Computed values

Ra2TeF2 in I4/mmm | DFT-PBEsol | average volume per atom: 28 Å^3/atom
Ti2NiP in P21/m | DFT-r2SCAN | average volume per atom: 14 Å^3/atom